Calculated properties

DyAuTl₂ in I4/mmm, no. 139 was studied in DFT-r2SCAN, where its density equals 13.25 g/cm³, its energy above competing phases equals 61 meV/atom and its states at Fermi level equals 0.46 per eV per atom. Th₂N₂Te in I4/mmm, no. 139 was studied in DFT-HSE06, where its calculated band gap equals 2.35 eV.